Compound  Symmetry  Case  Method  Remark  Surface formation energy [J m-2]
Ba₂BiCdO₆ (barium bismuth cadmium oxide)  R3̄  (101̄1) surface plane  r2SCAN  -  0.45
Be₂Si₅N₈(102) slab  P4̄2m  -  r2SCAN  -  3.03
NaLiTlSb  P4/nmm  (100) surface  r2SCAN  perhaps lowered by a distortion  0.36
Fe₂Li₂KRb₃F₁₂(102) slab  P4/nmm  -  r2SCAN  -  0.38
TbInF₄ (terbium indium fluoride)  P3m1  (011̄1) surface plane  r2SCAN  -  0.32
La₄Rh₆O₁₉ (lanthanum rhodium oxide)  I23  (110) surface plane  r2SCAN  -  1.19
CaMg8Ag4  I4/mmm  (310) surface  r2SCAN  -  0.91
intermetallic Re₂IrAl₂(110) slab  I4/mmm  -  r2SCAN  -  2.54
intermetallic Na₂GaAlSn₄(110) slab  P2₁  -  r2SCAN  may be polar  0.65
Sc₃O₄ (scandium oxide)  Fd3̄m  (311) surface plane  PBEsol  perhaps lowered by a distortion  1.16
Al₂CuSi₂As₅(051) slab  C2  -  r2SCAN  may be polar  0.84
Zn₉Ga₄Te₁₁ (zinc gallium telluride)  Pmm2  (010) surface plane  r2SCAN+rVV10  -  0.43
NaMg₄V₃O₁₂ (sodium magnesium vanadium oxide)  I4̄2d  (112) surface plane  r2SCAN  may be polar  1.10
HoB₁₂ (holmium dodecaboride)  Fm3̄m  (331) surface plane  r2SCAN  -  2.84
GaZn₂GeI₃(010) slab  Pmm2  same facet, different termination  r2SCAN  may be polar  0.48
Pb₃Hf₂S₇ (lead hafnium sulfide)  Cmc2₁  (100) surface plane  r2SCAN+rVV10  -  0.26
B3 magnesium selenide(110) slab  -  -  r2SCAN+rVV10  -  0.64
CsTaI6  C2/c  (20-3) surface  r2SCAN+rVV10  -  0.19
Pb₃MoO₆ (lead molybdenum oxide)  P2₁/m  (101̄) surface plane  r2SCAN  -  0.30
SrZnBiH  P4/nmm  (101) surface  r2SCAN  -  0.47
Lu2BiGa3Mo2O12  I41/acd  (001) surface  r2SCAN+U  -  1.36
CaSiTeO₆(101̄2) slab  P6₃22  -  r2SCAN  -  1.09
GaPt₃Ti₃GeSi(301̄) slab  Cm  -  r2SCAN  -  1.71
CuLiPo(111) slab  F4̄3m  -  r2SCAN  -  0.55